crystal  symmetry  system  method  result
ordered Hf0.5Zr0.5C  P4/mmm  -  SevenNet-0 (machine-learned potential)  E_form -0.93 eV atom⁻¹
Fe3Co6GeSi2  P-3m1  -  DFT (PBE)  mean density of states in a window of roughly ±0.4 eV centred on E_F 0.626 states/eV per atom; spin polarisation in the vicinity of the Fermi level -40.35 %; highest spin magnetic moment among all atomic sites 2.969 Bohr magnetons
titanium molybdenum nitride (TiMoN2)  P-6m2  -  MACE-MPA-0 (machine-learned potential)  mean atomic volume 11.2 Å^3/atom
titanium niobium sulfide (TiNbS4)  Cmmm  -  DFT (PBEsol)  volumetric mass density 3.845 g/cm^3; mean distance to the closest neighbouring atom 2.378 Å; unit cell dimension a 8.308 Å; unit cell dimension b 8.426 Å; unit-cell parameter c 3.319 Å; mean bond length between the S site and its 3 nearest neighbours 2.412 Å
Zn3PAs  Cmme  at 8 GPa  r2SCAN meta-GGA  mean density of states in a window of roughly ±0.2 eV centred on E_F 0.112 states/eV per atom
hexagonal InGaO3  P63/mmc  -  r2SCAN meta-GGA  E_form -1.98 eV atom⁻¹
lithium copper cobalt oxide (Li4CuCoO4)  P2/m  -  RPBE  magnetic moment per atom 0.03 Bohr magnetons per atom
iridium aluminum silicide (Ir2AlSi2)  P-3m1  -  DFT (PBEsol)  volumetric mass density 10.60 g/cm^3; mean distance to the closest neighbouring atom 2.406 Å; unit cell dimension a 4.126 Å; unit-cell parameter c 4.966 Å; mean bond length between the Ir site and its 11 nearest neighbours 2.637 Å